{"compound": "tetragonal lead tellurite (110) surface", "space_group": "P41", "system": "a half-occupied layer of Pb2Te2 termination above O", "method": "DFT-r2SCAN", "outer atoms move out from slab middle (Te) [Å]": -0.43, "outer atoms move out from slab middle (Pb) [Å]": -0.29}
{"compound": "orthorhombic Ba2InAlSe5 (010) surface", "space_group": "Cmc21", "system": "In termination above Se", "method": "r²SCAN+rVV10", "outer atoms move out from slab middle (In) [Å]": -0.76}
{"compound": "orthorhombic LaAuAl (001) surface", "space_group": "Pnma", "system": "La termination above AuAl", "method": "DFT-r2SCAN", "outer atoms move out from slab middle (La) [Å]": -0.34}
{"compound": "tetragonal ErBi2O4Br (001) surface", "space_group": "P4/mmm", "system": "a half-occupied layer of Br termination above Bi", "method": "DFT-r2SCAN", "outer atoms move out from slab middle (Br) [Å]": -0.27}